Simulation summary

SevenNet-l3i5 (machine-learned potential) gives ordered Ta0.6Nb0.4C [No. 12] a bulk modulus K of 314 GPa. MACE-MPA-0 (machine-learned potential) predicts that PtNiGeSi [No. 26] has a bulk modulus K of 144 GPa. DFT-PBEsol gives NbMo2Al [Ama2] a bulk modulus K of 217 GPa. MACE-MPA-0 (machine-learned potential) predicts that HfTi2VO8 [No. 6] has a bulk modulus K of 104 GPa.